First-principles data

r2SCANh predicts that InAl7N8 (Cm, #8) has a magnetization M of 0.0 Bohr magnetons per atom. r2SCAN+rVV10 predicts that LuNbO3 (Amm2) has a magnetization M of 0.0 Bohr magnetons per atom.